First-principles data

adsorbed Ag monomer at a type-B step (triangular microfacet) on Co(0001) by r²SCAN+rVV10 (remark: this method missed its lab check on barriers) => hopping barrier on the upper terrace 0.023 eV, hopping barrier along the step's foot 0.221 eV, barrier for descending the step by a hop, from its upper edge 0.452 eV, Ehrlich-Schwoebel barrier by a hop (descent saddle less terrace saddle) 0.445 eV, barrier for descending the step by exchange, from its upper edge 0.318 eV, Ehrlich-Schwoebel barrier by exchange (descent saddle less terrace saddle) 0.311 eV
single Ru adatom at an Si-decorated B step of Ru(0001) (triangular microfacet, Si in every third edge site) by PBEsol (remark: the same calculation in r2SCAN+rVV10 missed its lab check on barriers; functionals disagree on its spin; the added element's arrangement is assumed) => hopping barrier on the upper terrace 0.872 eV, hopping barrier along the step's foot 0.735 eV, barrier for descending the step by a hop, from its upper edge 0.821 eV, Ehrlich-Schwoebel barrier by a hop (descent saddle less terrace saddle) 0.090 eV, barrier for descending the step by exchange, from its upper edge 0.221 eV, Ehrlich-Schwoebel barrier by exchange (descent saddle less terrace saddle) -0.509 eV
single adatom of Ru at a step of type A (square microfacet) on Cu(111) by r²SCAN+rVV10 (remark: this method missed its lab check on barriers; the adatom is metastable, as it's lower once it enters or rearranges the surface) => hopping barrier on the upper terrace 0.051 eV, hopping barrier along the step's foot 0.369 eV, barrier for descending the step by a hop, from its upper edge 0.863 eV, Ehrlich-Schwoebel barrier by a hop (descent saddle less terrace saddle) 0.840 eV, barrier for descending the step by exchange, from its upper edge 0.144 eV, Ehrlich-Schwoebel barrier by exchange (descent saddle less terrace saddle) 0.121 eV
a single Ir adatom at an A step (with a square microfacet), with Ru in every second site of its edge, of Ir(111) by RPBE (remark: the same calculation in r2SCAN+rVV10 missed its lab check on barriers; the added element's arrangement is assumed) => hopping barrier on the upper terrace 0.494 eV, hopping barrier along the step's foot 1.171 eV, barrier for descending the step by a hop, from its upper edge 0.431 eV, Ehrlich-Schwoebel barrier by a hop (descent saddle less terrace saddle) -0.383 eV, barrier for descending the step by exchange, from its upper edge 0.335 eV, Ehrlich-Schwoebel barrier by exchange (descent saddle less terrace saddle) -0.479 eV
single Rh adatom at a B-type step on Rh(111) with 50% Sb in the edge row, at every other site by r²SCAN+rVV10 (remark: this method missed its lab check on barriers; the adatom is metastable, as it's lower once it enters or rearranges the surface; the slab's magnetism may be an artefact; the added element's arrangement is assumed) => hopping barrier on the upper terrace 0.202 eV, hopping barrier along the step's foot 0.631 eV, barrier for descending the step by a hop, from its upper edge 1.019 eV, Ehrlich-Schwoebel barrier by a hop (descent saddle less terrace saddle) 0.818 eV, barrier for descending the step by exchange, from its upper edge 0.622 eV, Ehrlich-Schwoebel barrier by exchange (descent saddle less terrace saddle) 0.420 eV